formula, symmetry, system, functional, remark, result
Sn diffusion along the coincidence interface of Cu(111) with N-terminated TiN(111), -, "matched at 4:3 surface cells, rotated by 30°, TiN strained by -2.4% and -2.4%", RPBE, the same calculation in r2SCAN missed its lab check; an idealized interface, migration barrier of the pair of substitutional Sn and a vacancy on Cu sites (along [-101]) 0.76 eV; migration barrier of the pair of substitutional Sn and a vacancy on Cu sites (along [1-21]) 0.76 eV
reaction Ir(MeCp)(cod)* → Ir(cyclo[CCH2CH2CHCHCH2CH2CH])(MeCp)* + H* on Ir(111) precovered with 5.0 O per nm², -, "1.61 nm² cell, cod: 1,5-cyclooctadiene", harmonic transition-state theory on rev-vdW-DF2, this method missed its lab check on clean surfaces' barriers, log10 of the forward rate constant in s⁻¹ (200 °C) 5.1; log10 of the forward rate constant in s⁻¹ (300 °C) 6.5; log10 of the forward rate constant in s⁻¹ (400 °C) 7.5
"(2×2)-O/Ru(0001) (0.25 ML, hcp hollow)", -, "C atom (bonded to 3 H and C; one of 3 alike) of intact adsorbed tBuCOOH, surface concentration Γ = 0.99 nm⁻²", r²SCAN ΔSCF on r²SCAN+rVV10 geometries, not checked against measurements, "initial-state part of the C 1s shift (relative to C bonded to 3 H and C in gaseous tBuCOOH, a mean over 3 such atoms, after adding the adsorbate-free surface's work function) 0.89 eV"
unmodified HfO₂(1̄11) in the monoclinic phase, -, "ordered monolayer of the phosphonic acid C7H9O3P (R-PO(OH)2 → RPO3H* + H*, R = benzyl, H* on a surface anion), coverage 2.29 molecules nm⁻², 1 per surface cell", r²SCAN+rVV10 on rev-vdW-DF2 geometries, "this kind of calculation missed its lab check; such changes were mostly too negative; protons moved, so the layer isn't quite the equation's product", "change in work function on coating (the step in the vacuum level, with no band bending) -0.86 eV"
"the aqueous conversion of [ReO2(C6H6O7)(OH)(H2O)] (octahedral, singlet, ligand bound by 1 alcohol O and 1 carboxyl O, protonated at carboxyl O ×2) to [ReO3(C6H7O7)] (trigonal bipyramidal, singlet, ligand bound by 1 alcohol O and 1 carboxyl O, protonated at carboxyl O ×3)", -, "balanced by liquid water; ligand, in any protonation state: citrate", ωB97M-V/SMD//B3LYP-D4 with 12 explicit outer waters and a learned potential's vibrations, not checked against measurements; unsure by about 10 kJ/mol; a species may have a lower form, standard Gibbs energy change at 25 °C 15.0 kJ/mol
initially clean m-WO₃(001) after O → 2 Br exchange at 0.9 O sites per nm², -, "reaction O(surface) + Br2(g) → 2 Br(surface) + 1/2 O2(g), 1.08 nm² surface cell", r²SCAN+rVV10, not checked against measurements, mean reaction energy (from zero up to this coverage) 0.89 eV
splitting of surface-bound NbF₅ into adsorbed NbF₄ and one fluorine adatom on the silicon-terminated (101̄2) face of NbSi₂ precovered with 9.8 hydrogen atoms per square nanometer, -, surface cell area 1.53 nm², optB88-vdW//rev-vdW-DF2, "the same calculation in rev-vdW-DF2 missed its lab check on clean surfaces' barriers; the layer rearranges into a higher form than its reference, and a lower one may exist; it binds differently on the clean surface", "energy of the transition state less that on the clean surface, both relative to the gas 0.57 eV"
a-InGaO (In:Ga = 2:1), -, "O atom (neighbours Ga at 1.80 Å (which has 4 O), Ga at 1.92 Å (5 O), In at 2.16 Å (6 O)), melt-quench model no. 5, without defects, 1 eV smearing, energy calibration from the experimental ZnO peak position", r²SCAN with a full core hole, such values missed their lab check; a learned potential made the glass, onset of the O K-edge absorption (where the cross-section reaches 0.25 Mb) 532.20 eV; centroid of the O K-edge absorption (over 528 to 548 eV) 538.78 eV; peak energy of the O K-edge absorption (1st of 3 peaks) 534.4 eV; peak energy of the O K-edge absorption (2nd of 3 peaks) 540.3 eV; peak energy of the O K-edge absorption (3rd of 3 peaks) 545.4 eV
NbC, "Fm3̄m, No. 225", "vacancy-mediated La diffusion, substituting for Nb, as a complex with a vacant Nb site", DFT (r2SCAN), in the lowest pair an atom of C has filled the Nb vacancy and left its own site empty, Bader charge of La (in the lowest state) 1.40 e; magnetic moment of La (in the lowest state) 0 μB; relaxation volume (in the lowest state) 7.9 Å³; shortest La-C distance (in the lowest state) 2.42 Å; shortest La-Nb distance (in the lowest state) 3.13 Å
H in place of one Al atom 5.8 Å below the Al-terminated RuAl(100) surface, -, "H sits at the side of the vacancy, whose formation is included", rev-vdW-DF2, this method missed its lab check on pure metals, "substitution energy (H taken from gaseous ½ H2, Al returned to solid Al) 3.97 eV"
the gas-phase protolysis SiH3CH3 + H2 → SiH4 + CH4, -, -, ωB97X-D3(BJ), -, Si-C distance (reacting bond in the first reactant) 1.87 Å; Si-C Mayer bond order (reacting bond in the first reactant) 1.10; Hirshfeld charge on the Si in the first reactant 0.31 e; H-H distance (reacting bond in the second reactant) 0.76 Å; H-H Mayer bond order (reacting bond in the second reactant) 1.00
clean (1̄11) face of ZrO₂ in the monoclinic phase, -, "C atom (bonded to 3 H and S) of intact adsorbed MeSH, surface concentration Γ = 0.75 nm⁻²", PBEsol ΔSCF on r²SCAN+rVV10 geometries, "not checked against measurements; at best metastable, as a reacted form is lower", core-level C 1s binding-energy shift (relative to C bonded to 3 H and S in gaseous MeSH) -0.80 eV
Mg(Hf) substitutional point defect at the 180° domain wall with (100) wall plane in FE orthorhombic Pca2_1 Hf₀.₅Zr₀.₅O₂, -, "tetragonal mode flipped across the wall, polar layers aligned, alternating cation planes along c, charge state -2, fractional position (0, 0, 0) in the non-polar parent cell, 1 defect per 51 Å² of wall, O passing through the cation plane as the wall moves", r²SCAN on r²SCAN+rVV10 geometries, not checked against measurements, barrier for the same area of wall without the defect 0.105 eV
InAl3As4, P-43m, "Nb on Al's site, an ordered alloy", hybrid DFT (HSE06), -, zero phonon line (electron capture at charge +1) 1.43 eV; relaxation energy (electron capture at charge +1) 0.15 eV; mean phonon energy (electron capture at charge +1) 29 meV; lower bound on the Huang Rhys factor (electron capture at charge +1) 5.2; classical barrier to nonradiative capture (electron capture at charge +1) 2.72 eV; emission peak if radiative (electron capture at charge +1) 1.28 eV
a-InZnO (In:Zn = 1:5), -, "O atom (bonded to 2 In and 2 Zn; to 2 In and 1 Zn without the defect; 3.75 Å from the defect) at interstitial H (charge +1; as a hydroxyl; nearest metals Zn at 2.4 Å, Zn at 2.4 Å, Zn at 2.5 Å, In at 2.7 Å and Zn at 2.7 Å)", HSE06 on r²SCAN geometries, such values missed their lab check; a learned potential made the glass, quadrupole coupling C_Q of ¹⁷O -3.32 MHz
GaSb, "F4̄3m, No. 216", "knocked-on antimony atom, E_PKA = 11.9 eV, one run, T = 0 K, 144 atoms, CN = 4 (Ga), initial velocity along [0.32 -0.48 1], 26° off the PKA→bonded neighbor vector, impact parameter b = 1.2 Å to Ga 2.4 Å ahead", r²SCAN molecular dynamics, -, potential energy over the perfect crystal's (at 78.66 fs) 6.05 eV; potential energy over the perfect crystal's (at 116.44 fs) 8.27 eV; potential energy over the perfect crystal's (at 171.16 fs) 9.50 eV; potential energy over the perfect crystal's (at 261.16 fs) 9.15 eV; potential energy over the perfect crystal's (at 388.66 fs) 8.37 eV; potential energy over the perfect crystal's (at 576.16 fs) 7.66 eV